First-principles data

## amorphous InGaZnO₄ quenched at 3 K/ps, Ga atom (bonded to 4 O; 3.33 Å from the defect) at interstitial H (charge -1; as a hydroxyl; nearest metals Ga at 2.4 Å, In at 2.5 Å, In at 2.8 Å, In at 3.2 Å and Zn at 3.3 Å)
HSE06 on r2SCAN geometries results
remark: such values missed their lab check; a learned potential made the glass; it may ionize in a larger cell; metals trap two of the electrons, and in HSE06 such forms are almost never as stable as charge +1; includes a lasting rearrangement of the glass
C_Q (e²qQ/h) of ⁷¹Ga: -20.7 MHz